Simulation summary

compound & space group & case & functional & result \\
\hline
PtGdP & - & slab model of the (11-20) surface, approx. thickness 10 Å, La instead of the outermost Gd & r2SCAN & electronic DOS in a window of about ±0.2 eV centered on the Fermi energy 0.275 states/eV per atom; degree of spin polarisation around E$_{F}$ 9.32 %; largest on-site spin moment 7.097 Bohr magnetons \\
Pd$_{2}$Cu$_{3}$AuPt$_{2}$ & Fmmm & - & r2SCAN & D$_{calc}$ 14.44 g/cm³; average nearest-neighbor distance ⟨d$_{NN}$⟩ 2.705 Å; length of lattice vector a 7.541 Å; b 7.759 Å; unit-cell parameter c 7.788 Å; mean bond length at the Cu site for 12-fold coordination 2.721 Å \\
Zn$_{3}$Pd$_{2}$Ni & P4/mmm & - & PBEsol & compression modulus 169 GPa \\
Zn$_{4}$MgS$_{4}$Te & R3m & (11-20) facet, film 7.9 angstroms in thickness & r2SCAN+rVV10+SOC & ionization potential 5.69 eV \\
Cu2HgSiS2Se2 & C2 & neutral Si-on-Cu antisite, 32-atom cell & r2SCAN & average displacement of first-nearest-neighbor atoms away from the defect site 0.071 Å; maximum host-atom displacement Δr$_{max}$ 0.770 Å \\
CuPdMg$_{3}$ & Cmcm & - & rev-vdW-DF2 & electronic DOS in a window of about ±0.2 eV centered on the Fermi energy 0.339 states/eV per atom \\
ZrVO4 & C2/m & F substituting for O (site 2 of 4), 4.17% F & r2SCAN & total spin magnetic moment of the cell 7 Bohr magnetons; largest on-site spin moment 1.570 Bohr magnetons \\
AuCaBa$_{2}$ & P4mm & point defect $\mathrm{La_{Ba}}$ (9-fold site), 1-in-16 replacement & rMS-RPBEl & electronic DOS in a window of about ±0.4 eV centered on the Fermi energy 1.002 states/eV per atom \\
L12 Ni$_{3}$Ge & - & - & PBEsol+DMFT & largest persistent d-electron local moment in the paramagnet 0.085 Bohr magnetons; instantaneous d-shell moment (maximum over sites) 1.004 Bohr magnetons \\
Ag$_{2}$HPS$_{4}$ & P1 & - & r2SCAN & length of lattice vector a 5.564 Å; b 5.621 Å; unit-cell parameter c 6.293 Å \\
ZnAgY$_{4}$ & P4/mmm & (110) facet, film 7.5 angstroms in thickness & LDA & electronic DOS in a window of about ±0.2 eV centered on the Fermi energy 1.325 states/eV per atom \\
Bi$_{3}$ScSb$_{2}$Te$_{9}$ & P3m1 & - & r2SCAN+rVV10 & calculated largest energy gap near the Fermi level 0.551 eV; calculated energy of the lowest unoccupied state relative to the highest occupied state 0.551 eV \\